Q: What does r2SCAN+rVV10 (on a learned potential's structures, which DFT didn't relax again where its forces were small, with any size correction from that potential's own relaxations) give for cotunnite (PbCl2) [Pnma] (ion: Cl, by: vacancy, directions: 3)?
A: The migration barrier for Cl by vacancies in all three directions is 0.35 eV.

Task: estimate the DFT-r2SCAN result for thiospinel CuIr2S4 [Fd-3m].
Answer: formation energy -0.49 eV/atom

Task: estimate the DFT-r2SCAN result for LuLiO2 [I4_1/amd, no. 141].
Answer: volume 11.9 Å³/atom

Task: estimate the VASP (PBEsol with hybrid band edges) result for GaSe containing 10^17.7 Cd atoms/cm³, grown at 900 °C and anion richness 1 (0 = anion-poor, 1 = anion-rich).
Answer: log10 of the holes per cm³ 16.43, log10 of the compensating charge per cm³ 17.14 and supersaturation -0.107 eV

Task: estimate the DFT code (PBE, 216 sites) and PyCCE result for OV⁰ in 3C-SiC at (−1, −1, 0)% strain, 3% ¹³C and 0.5% ²⁹Si.
Answer: nuclear memories per centre 0.428, Ramsey time T2* 1.64 µs and Hahn-echo time T2 1.32 ms

Task: estimate the DFT-PBE result for La3Li [Pm-3m, no. 221].
Answer: density 5.25 g/cm³, cohesive energy 3.44 eV/atom and states at Fermi level 1.59 per eV per atom

Q: What does DFT-r2SCAN give for CdCs2Br6 [P2/m, no. 10]?
A: The electronic permittivity by r2SCAN is 3.86.

Task: estimate the DFT-r2SCAN result for NiFeP [P-62m, no. 189].
Answer: density 7.16 g/cm³, energy above competing phases 8 meV/atom, cohesive energy 4.66 eV/atom and states at Fermi level 0.42 per eV per atom

Q: What does DFT-HSE06 give for AlBiO3 [R-3, no. 148]?
A: The theoretical band gap is 4.08 eV.

When Ba4NaB3N6 (Im-3m) is measured, the density is 4.61 g/cm³ (cubic, calculated from X-ray cell).
Task: estimate the DFT-r2SCAN result for Ba4NaB3N6 [Im-3m, no. 229].
Answer: density 4.62 g/cm³, energy above competing phases -39 meV/atom and cohesive energy 5.22 eV/atom

Task: estimate the DFT-r2SCAN result for Ni4AcCa [F-43m, no. 216].
Answer: formation energy -0.12 eV/atom

Q: What does DFT-r2SCAN give for NbCuLa2O6 [P2_1/c, no. 14]?
A: The density is 6.44 g/cm³, the energy above competing phases is 93 meV/atom and the cohesive energy is 6.50 eV/atom.

Task: estimate the HSE (33% exact exchange) defect energies in mass action result for SnO containing 10^17.5 Tl atoms/cm³, grown at 450 °C and anion richness 1 (0 = anion-poor, 1 = anion-rich).
Answer: log10 of the holes per cm³ 17.48, log10 of the compensating charge per cm³ 12.06 and supersaturation -0.190 eV

Task: estimate the r2SCAN+U result for Fe2Sr3O5 [Immm, no. 71].
Answer: net magnetic moment 0.00 μB/atom

Task: estimate the r2SCAN+rVV10 result for CoTh2Si3 [Imm2, no. 44].
Answer: volume 19.6 Å³/atom

Experimentally, Ni2Si (Pnma) has a work function of 4.79 eV (polycrystal).
Q: What does DFT-r2SCAN give for the (001) face of orthorhombic Ni2Si (ISPIN = 1)?
A: The work function is 4.68 eV.

Task: estimate the DFT code (PBEsol) result for SiC: 4H-SiC with 2 N and 1 H added, and 3 C removed, in charge state +1, structure b4c2d2.
Answer: energy from the start -0.33 eV

Q: What does DFT-r2SCAN give for Al2PtSr [Cmcm, no. 63]?
A: The density is 6.26 g/cm³, the cohesive energy is 4.55 eV/atom and the states at Fermi level is 0.45 per eV per atom.

Task: estimate the DFT-PBE result for the H2N–Si–O–Si–OH dimer under +1.5% strain.
Answer: strain and crowding energy -0.34 eV per dimer

Task: estimate the vdW-DF-cx result for Cs2SbBr6 [Fm-3m, no. 225].
Answer: net magnetic moment 0.00 μB/atom

Task: estimate the PBE-D3(BJ) result for CAN-AlPO4 (293 K, 3.4 bar).
Answer: energy above the quartz form 10.4 kJ/mol per T

Task: estimate the DFT-r2SCAN result for GaAuMg [P-62m, no. 189].
Answer: net magnetic moment 0.00 μB/atom

Task: estimate the r2SCAN+rVV10 result for NpO3F [Cm, no. 8].
Answer: volume 14.4 Å³/atom

Q: What does DFT-HSE06 give for cubic perovskite SrCsF3?
A: The theoretical band gap is 8.39 eV.

Q: What does PBEsol, at the excited state's structure give for Y2Si3O3N4 [P-421m]?
A: The depth of Ce³⁺'s 5d level below the conduction band is 0.44 eV.

Q: What does DFT-r2SCAN give for Sr3SbBO3 [P63/mmc]?
A: The mean electron effective mass is 0.86 m_e.

Task: estimate the DFT-r2SCAN result for Cu4Sm3Ge4 [Immm, no. 71].
Answer: volume 18.2 Å³/atom

Q: What does r2SCAN+rVV10 give for In3Rh2Ti3 [P-62m, no. 189]?
A: The formation energy is -0.56 eV/atom.

Task: estimate the golden rule with model ε(q) on k·p from HSE with spin-orbit coupling, exact exchange interpolated by composition result for Ga3InAs4 strained by +1.8%.
Answer: log10 of the direct electron Auger coefficient Cn -30.12 cm⁶/s

Q: What does our DFT code (PBEsol) give for MoS2: monolayer MoS2 with 1 Mo and 2 S removed, structure 6a38ce?
A: The energy from the start is -0.26 eV.

Task: estimate the r2SCAN+D4 result for the (0001) surface of TiNF [R-3m].
Answer: surface energy 0.21 J/m2

Task: estimate the DFT-r2SCAN result for Cu3LuS3 [R-3, no. 148].
Answer: formation energy -0.98 eV/atom